Simulation summary

At the HSE06 on r²SCAN geometries level, an H atom (neighbours Ga at 1.59 Å (which has 3 O), In at 2.33 Å (5 O); nearest O at 2.60 and 2.71 Å) at an O vacancy holding one H (charge +1; as H on metal; the missing O was bonded to 2 In and 1 Ga; nearest metals Ga at 1.8 Å, In at 2.3 Å, In at 2.4 Å, Ga at 3.3 Å and Zn at 3.4 Å) in reduced-density amorphous InGaZnO4 (ρ = 4.75 g cm⁻³) (remark: such values missed their lab check, which had only other elements; a learned potential made the glass) shows a ²H quadrupole coupling C_Q (eQV_zz/h) of 0.080 MHz and an electric-field-gradient (EFG) asymmetry η of 0.03.